Calculated properties

When the product complex of the vapor-phase ligand redistribution MoH(O)2Br + AlH3 → MoH2(O)2 + AlH2Br (spin singlet) is calculated with PW6B95-D3(BJ)//ωB97X-D3(BJ) (remark: not checked against measurements), the enthalpy relative to the separated reactants at 298 K is -184.7 kJ/mol.
We ran r2SCAN-D4//ωB97X-D3(BJ) on the precursor complex for the gas-phase TiF4 + SiHCl → Ti(SiHClF)F3 insertion (spin singlet) (remark: not checked against measurements) and found that its enthalpy relative to the separated reactants at 298 K is -54.5 kJ/mol.
We ran PW6B95-D3(BJ)//ωB97X-D3(BJ) on the initial complex of AlF3 with BBr3 on the gas-phase ligand-exchange pathway to AlBrF2 + BBr2F (spin singlet) (remark: not checked against measurements) and found that its enthalpy relative to the separated reactants at 298 K is -46.6 kJ/mol.
When an intermediate of the gas-phase ligand exchange WOF4 + Al(N(CH3)2)3 → WO(N(CH3)2)F3 + Al(N(CH3)2)2F (on the singlet surface, new bonds made with the old ones still present) is calculated with r2SCAN-D4//ωB97X-D3(BJ) (remark: not checked against measurements), the enthalpy relative to the separated reactants at 298 K is -178.1 kJ/mol.
When the reactant complex (RC) of MoOCl3 + CH3CH(CH3)OH → MoO(CH3CH(CH3)O)Cl2 + HCl, a gas-phase protolysis (multiplicity = 2) is calculated with r2SCAN-D4//ωB97X-D3(BJ) (remark: not checked against measurements), the enthalpy relative to the separated reactants at 298 K is -104.4 kJ/mol.
When an intermediate of the gas-phase ligand exchange YCl3 + Al(C2H5)3 → Y(C2H5)Cl2 + Al(C2H5)2Cl (singlet, with both the old and the new bonds) is calculated with PW6B95-D3(BJ)//ωB97X-D3(BJ) (remark: not checked against measurements), the enthalpy relative to the separated reactants at 298 K is -157.9 kJ/mol.
We ran r2SCAN-D4//ωB97X-D3(BJ) on the reactant complex of the gas-phase protolysis Cu(dmap)2 + CH3OH → Cu(CH3O)(dmap) + Hdmap (doublet; Hdmap: 1-dimethylamino-2-propanol, dmap: 1-dimethylamino-2-propoxide) (remark: not checked against measurements) and found that its enthalpy relative to the separated reactants at 298 K is -49.4 kJ/mol.
When the product complex of the gas-phase protolysis Mo((CH3)3CN)2(N(CH3)2)2 + CH3CH(CH3)OH → Mo(CH3CH(CH3)O)((CH3)3CN)2(N(CH3)2) + HN(CH3)2 (spin singlet) is calculated with ωB97M-V//ωB97X-D3(BJ) (remark: not checked against measurements), the enthalpy relative to the separated reactants at 298 K is -72.1 kJ/mol.
When the reactant complex of the gas-phase insertion Ti(CH3)2Cp2 + SiH2 → Ti(SiH2CH3)(CH3)Cp2 (spin singlet) is calculated with ωB97M-V//ωB97X-D3(BJ) (remark: not checked against measurements), the enthalpy relative to the separated reactants at 298 K is -49.9 kJ/mol.
When an intermediate of the gas-phase protolysis Sc(Me-amd)Cp2 + HCl → ScCp2Cl + HMe-amd (singlet, whose only reacting bonds are the old Sc-N and the new H-N; HMe-amd: N,N'-dimethylacetamidine, Me-amd: N,N'-dimethylacetamidinate) is calculated with r2SCAN-D4//ωB97X-D3(BJ) (remark: not checked against measurements), the enthalpy relative to the separated reactants at 298 K is -36.9 kJ/mol.
When an intermediate in the gas-phase exchange of ligands between RhCl(CO)2 and SiF4 to give RhF(CO)2 and SiClF3 (on the singlet surface, new bonds made with the old ones still present) is calculated with PBE0-D3(BJ)//ωB97X-D3(BJ) (remark: not checked against measurements), the enthalpy relative to the separated reactants at 298 K is -2.0 kJ/mol.
We ran r2SCAN-D4//ωB97X-D3(BJ) on the reactant complex of the gas-phase ligand exchange CrO2Cl2 + AlI3 → CrO2ClI + AlClI2 (singlet) (remark: not checked against measurements) and found that its enthalpy relative to the separated reactants at 298 K is -78.4 kJ/mol.
We ran r2SCAN-D4//ωB97X-D3(BJ) on the reactant complex (RC) of WOF4 + (CH3)3CNH2 → WO((CH3)3CNH)F3 + HF, a gas-phase protolysis (spin singlet) (remark: not checked against measurements) and found that its enthalpy relative to the separated reactants at 298 K is -114.2 kJ/mol.
When an intermediate of the gas-phase ligand exchange Sc(MeCp)3 + AlCl3 → Sc(MeCp)2Cl + Al(MeCp)Cl2 (on the singlet surface, new bonds made with the old ones still present) is calculated with PBE0-D3(BJ)//ωB97X-D3(BJ) (remark: not checked against measurements), the enthalpy relative to the separated reactants at 298 K is -166.7 kJ/mol.
When the product complex of the gas-phase protolysis RhCp(CO)2 + CH3CH2OH → Rh(CH3CH2O)(CO)2 + CpH (singlet) is calculated with PBE0-D3(BJ)//ωB97X-D3(BJ) (remark: not checked against measurements), the enthalpy relative to the separated reactants at 298 K is 75.3 kJ/mol.
When the product complex of the vapor-phase ligand redistribution Ti(CH3)Cl3 + AlI3 → Ti(CH3)Cl2I + AlClI2 (spin singlet) is calculated with ωB97M-V//ωB97X-D3(BJ) (remark: not checked against measurements), the enthalpy relative to the separated reactants at 298 K is -59.3 kJ/mol.
We ran ωB97M-V//ωB97X-D3(BJ) on the entrance-channel complex of the gas-phase TaBr5 + H2O2 → Ta(OOH)Br4 + HBr protolysis (spin singlet) (remark: not checked against measurements) and found that its enthalpy relative to the separated reactants at 298 K is -68.4 kJ/mol.
When the reactant complex of the gas-phase reaction Si(OCH3)3(CH2CH2CH3) + Si(OH)(OSiH3)3 → Si(OH)(OCH3)2(CH2CH2CH3) + Si(OCH3)(OSiH3)3 (singlet; second reactant: a molecular model of a lone silanol; surface modeled: silica) is calculated with r2SCAN-D4//ωB97X-D3(BJ) (remark: not checked against measurements), the enthalpy relative to the separated reactants at 298 K is -53.2 kJ/mol.
When the product complex of the gas-phase protolysis Ni(CH2CHCH2)Cp + (CH3)3CNH2 → Ni((CH3)3CNH)Cp + CH3CHCH2 (spin singlet) is calculated with PBE0-D3(BJ)//ωB97X-D3(BJ) (remark: not checked against measurements), the enthalpy relative to the separated reactants at 298 K is 33.2 kJ/mol.
We ran PW6B95-D3(BJ)//ωB97X-D3(BJ) on the product complex of the gas-phase ligand exchange Ru(acac)2(CO)2 + SiH(CH3)3 → RuH(acac)(CO)2 + Si(CH3)3(OC(CH3)(CHC(CH3)(O))) (singlet; acac: acetylacetonate) (remark: not checked against measurements) and found that its enthalpy relative to the separated reactants at 298 K is -37.8 kJ/mol.
We ran ωB97M-V//ωB97X-D3(BJ) on the product complex of the gas-phase ligand exchange RuHCl(CO)3 + AlH3 → RuH2(CO)3 + AlH2Cl (singlet) (remark: not checked against measurements) and found that its enthalpy relative to the separated reactants at 298 K is -287.8 kJ/mol.
We ran PBE0-D3(BJ)//ωB97X-D3(BJ) on the reactant complex of the gas-phase reaction Hf(MeCp)2(CH3)2 + Si(OH)(CH3)(OSiH3)2 → Hf(OSi(CH3)(OSiH3)2)(MeCp)(CH3)2 + MeCpH (singlet; second reactant: a molecular model of a silanol beside a methyl; surface modeled: a low-k organosilicate; MeCpH: 1-methylcyclopentadiene) (remark: not checked against measurements) and found that its enthalpy relative to the separated reactants at 298 K is -30.4 kJ/mol.
When the product complex of the gas-phase protolysis W((CH3)3CN)2(N(CH3)2)2 + N2H4 → W((CH3)3CN)2(N(CH3)2)(NH2NH) + HN(CH3)2 (spin singlet) is calculated with PBE0-D3(BJ)//ωB97X-D3(BJ) (remark: not checked against measurements), the enthalpy relative to the separated reactants at 298 K is -34.7 kJ/mol.
When an intermediate of the gas-phase oxidative addition Ru(acac)2(CO) + N2H4 → Ru(acac)2(NH2)2(CO) (singlet, with both the old and the new bonds; acac: acetylacetonate) is calculated with r2SCAN-D4//ωB97X-D3(BJ) (remark: not checked against measurements), the enthalpy relative to the separated reactants at 298 K is -36.8 kJ/mol.